First-principles data

compound, space group, case, functional, remark, enthalpy of formation [eV/atom]
cubic Mn2FeIn, F-43m, -, r²SCAN+rVV10, not the ground state, 0.14
tetragonal Cs2PbCl2Br2, I4/mmm, -, rSCAN, doubtful: it includes the strain energy of another functional's geometry, -1.82
orthorhombic LaAuS2, Pnnm, -, BEEF-vdW, -, -1.49
rhombohedral LuSc2Ga2N5, R-3m, -, r²SCAN+D3(BJ), -, -1.38
tetragonal LiCo2GaO4, I-42m, -, SCAN+rVV10, doubtful: it includes the strain energy of another functional's geometry, -1.74
In3NSb2, I-4m2, -, HSE, -, 0.19
monoclinic BaCaCu2AsP, C2/m, -, MACE-MPA-0 (machine-learned potential), -, -0.79
trigonal HgZn7Se8, P3m1, -, r²SCAN, -, -0.76
cubic ZrIrLiAl, F-43m, -, r²SCAN, -, -0.79
orthorhombic ZrPd5, Cmmm, -, r²SCAN+rVV10, -, -0.63
tetragonal LiCuHgSnS4, I-4, -, r²SCAN, -, -0.64
hexagonal YHfB4, P6/mmm, "m/n superlattice, m = 1, n = 1", WC, -, -0.87